First-principles data

According to DFT-r2SCAN, an O atom (bonded to 2 Ga and 1 Zn; 3.35 Å from the defect) at an O vacancy holding one H (charge +1; as H on metal; the missing O was bonded to 1 In and 3 Zn; nearest metals Zn at 1.9 Å, Zn at 1.9 Å, Zn at 2.3 Å, In at 2.4 Å and Ga at 3.6 Å) in amorphous InGaZnO4 quenched at 270 K/ps (remark: not checked against measurements; a learned potential made the glass; without the cell's charged background, about 0.2 eV higher per unit of positive charge; with the core hole its sign may differ) has an initial-state ΔBE(O 1s) vs. the O mean in the defect-free film of -0.17 eV and an initial-state O 1s core-level binding energy shift relative to the same atom in the defect-free structure of 0.20 eV.
At the r2SCAN+rVV10 level, the etch step F2(g) → F (on a further Si and a further Si) + F (on the site's own Si), with the surface's Si-Si and Si-Si parted (the first reaction of F2 near the Si-Si dimer bond of (*O)(*Si)(*SiH)SiH; O inserted in one of its back bonds) on Si(100)-(2×1) surface with every surface dimer terminated by one H per atom (1.18 nm² cell) shows a ΔZPE of reaction (separated reactants → product) of 0.06 eV.
At the HSE06 on r2SCAN+rVV10 geometries level, gallium-doped wurtzite Al0.75Sc0.25N (16.7% of cation sites) (stress-free, one quasi-random Al28Sc12Ga8N48 cell) (remark: this method missed its lab check) shows a calculated E_gap (counting any defect levels) of 4.79 eV.
At the DFT-HSE06 level, an O_i-Ge_Ga pair in beta-Ga2O3 (C2/m) (in its lowest form at each charge) (remark: the pair may not be bound; its two charges lie on unlike sites or axes; not checked against measurements) shows an ε(+2/+1) − Ev of 1.19 eV, a pressure coefficient of the (+2/+1) transition level relative to the valence band maximum of -12 meV/GPa and a rate of change with pressure of EC − ET for the (+2/+1) level of 58 meV/GPa.
According to optB86b-vdW on r2SCAN geometries, Na diffusing interstitially in ZrN (Fm-3m) (remark: not checked against measurements) has an Em (3D) of 1.27 eV and a formation energy of the highest transition state for Na migration, referenced to bulk Na of 9.94 eV.
At the rev-vdW-DF2//r2SCAN+rVV10 level, atomic O on the bare (110) face of rutile GeO2 (coverage 0.93 per nm²) (remark: not checked against measurements; depends on the slab's thickness) shows an E_slab+ads − E_slab − E_ads,free of -2.14 eV and a ΔE_ads relative to ½ O2(g) of 0.94 eV.
At the DFT-r2SCAN level, an In atom (neighbours O at 2.11, 2.15, 2.16, 2.18, 2.23 and 2.33 Å; nearest metal In at 3.07 Å; 3.88 Å from the defect) at an O vacancy (charge +1; the missing O was bonded to 2 In and 2 Zn; nearest metals In at 2.1 Å, Zn at 2.2 Å, In at 2.3 Å, Zn at 2.5 Å and Zn at 3.5 Å) in amorphous In-Ga-Zn oxide (In:Ga:Zn = 2:1:1) (remark: a learned potential made the glass; it may ionize in a larger cell; this form is never the stable one in HSE06) shows an atomic s spin population ρs in the PAW sphere of 0.002 electrons, an on-site p spin magnetisation within the PAW radius of -0.001 electrons and an on-site d spin population (PAW sphere) of 0.000 electrons.
At the ωB97M-V//ωB97X-D3(BJ) level, the gas-phase dissociation SeMe(NCO)⁻ → SeMe⁻ + NCO (remark: not checked against measurements) shows a 0 K dissociation energy of 2.21 eV.
According to LDA on r2SCAN+rVV10 geometries, a free-standing (011) film of 4 cation layers cut from polar orthorhombic (Pca21) HfO2 (polar axis c, with 1 × (F⁻ added on the positive face and O replaced by F on the negative face) per 37 Å² cell) (remark: not checked against measurements) has an E_surf (mean of both faces, relative to the crystal and free HF and H2O at 0 K) of 1.04 J m⁻², an energy with respect to the bulk monoclinic (P21/c) phase and isolated HF and H2O molecules at 0 K of 651.7 meV per cation, a bulk energy of the parent phase with respect to monoclinic P21/c bulk of 48.6 meV per cation, a reaction energy per pair of surface charges added to the bare film, consuming HF and releasing H2O (negative = favorable) of -4.437 eV and a ΔE_vac (P+ surface minus P− surface) of 1.74 eV.
According to r2SCAN+rVV10, a shorted parallel-plate capacitor made of (0001)-oriented WZ Zn0.67Mg0.33O and (111)-oriented, nitrogen-terminated NbN electrodes (8 cation planes thick, ordered alloy with zigzag chains of the rarer cation, rock-salt NbN strained to fit the film, abrupt single-domain model, at the interface that the polarization points toward) (remark: not checked against measurements; an electrode reconstructed) has a distance between the film's outermost cation plane and the first electrode plane of 2.03 Å, a buckling of the first electrode layer of 0.02 Å, a σ_Bader (electrode half next to the interface) of -2.80 e/nm², an average atoms-in-molecules (AIM) charge q(O) of the film's outermost oxygen of -1.41 e and a height of the film's outermost O atom relative to its last cation plane of -0.61 Å.
At the DD-PBE0 level, an O vacancy with two H inside, in amorphous InGaZnO (cation ratio In:Ga:Zn = 5:1:6) (remark: a learned potential made the glass; not checked against measurements; a larger cell would probably lower r2SCAN's barrier at some sites) shows a std. dev. over sites of the min. single-hop barrier height, 2 H on metals → H on metal + OH, q = 0 of 0.23 eV and a σ over sites of the lowest single-step Ea (2 M–H → H2, q = 0) of 0.19 eV.
At the a collision-limit estimate on ωB97M(2)//PBE0-D3(BJ) level, the gas-phase reaction Pd(iPr-fmd)2 → Pd(iPr-fmd) + iPr-fmd (iPr-fmd: N,N'-diisopropylformamidinato) (remark: not checked against measurements) shows a maximum possible log10 k∞ at 200 °C, k∞ in s⁻¹ of -16.7, a maximum possible log10 k∞ at 300 °C, k∞ in s⁻¹ of -9.9 and a maximum possible log10 k∞ at 400 °C, k∞ in s⁻¹ of -5.2.
According to r2SCAN+rVV10//rev-vdW-DF2, the dissociation of adsorbed RhCl(PF3) into adsorbed Rh(PF3) and Cl on Rh(211) (remark: the same calculation in rev-vdW-DF2 missed its lab check; the slab's lower magnetic state isn't used) has an energy barrier for the surface reaction from the adsorbed initial state of 0.01 eV.
According to scalar-relativistic ωB97M-V, an isolated system of one neutral copper atom and one neutral tin atom (lowest electronic state found, relative to the separate atoms) (remark: not checked against measurements) has a two-body interaction energy at 0.7 Å separation of 668.2 eV, a two-body interaction energy at 0.8 Å separation of 410.2 eV, a two-body interaction energy at 0.9 Å separation of 258.6 eV, a two-body interaction energy at 1 Å separation of 162.9 eV, a two-body interaction energy at 1.1 Å separation of 101.1 eV and a two-body interaction energy at 1.2 Å separation of 62.86 eV.
According to binary-encounter-Bethe (BEB) theory on Hartree-Fock orbitals with an ωB97M-V threshold, gaseous B(NH3) (name: ammineboron) (remark: not checked against measurements) has a 50 eV total electron ionisation (EI) cross-section of 6.39 Å², a 70 eV total electron ionisation (EI) cross-section of 6.34 Å², a 100 eV total electron ionisation (EI) cross-section of 5.89 Å², a 200 eV total electron ionisation (EI) cross-section of 4.42 Å², a 500 eV total electron ionisation (EI) cross-section of 2.50 Å² and a 1000 eV total electron ionisation (EI) cross-section of 1.50 Å².
At the RPBE//rev-vdW-DF2 level, the reaction CH2CCH* → CHCCH* + H* on W(110) shows an energy barrier for the surface reaction from the adsorbed initial state of 1.05 eV.